formula	symmetry	case	method	computed energy gap [eV]	measured
ordered AlP$_{0.5}$Sb$_{0.5}$	P3m1	-3% equibiaxial strain in (0001)	GGA-PBEsol	0.16	-
TiN	Fm-3m	on the lattice of TiC	r²SCAN	0.00	unstrained TiN (rock-salt (B1), Fm-3m): band gap 0 eV (a metal, no gap)
AlPbGeH	P3m1	fixed BaAlGeH cell	revPBE	0.00	-
NiAs-type PtSb	-	-	GGA-PBE	0.00	band gap 0 eV (B8_1, a metal, no gap)
wurtzite gallium mononitride	-	under 3 GPa	GGA-PBE	2.05	GaN (wurtzite, P63mc) at ambient pressure: band gap 3.4 eV (at Γ)
zinc-blende aluminium arsenide	F$\bar{4}$3m	-1% [111] uniaxial strain	HSE06@PBE	2.02	unstrained AlAs (zinc blende, F-43m): band gap 2.2 eV (300 K)
Al$_2$GaAs$_3$	I$\bar{4}$m2	-	HSE06@PBE	2.01	-
ScCo2Si2	I4/mmm	-	r²SCAN	0.00	-
V$_2$CN	P3m1	fixed Nb$_2$CN cell	GGA-PBEsol	0.00	-
CsK2Sb	Fm-3m	at 6 GPa	HSE	1.92	CsK2Sb (cubic, Fm-3m): band gap 1.0 eV (p-type photocathode)
rock-salt BaS	Fm-3m	-0.75% biaxial strain in the (111) plane	RPBE	2.35	unstrained BaS (rock salt, Fm-3m): band gap 3.8 eV
cubic ReO3	Pm-3m	+1.2% biaxial strain in the (001) plane	GGA-PBEsol	0.00	unstrained ReO3 (Pm-3m): band gap 0 eV (metallic, no gap)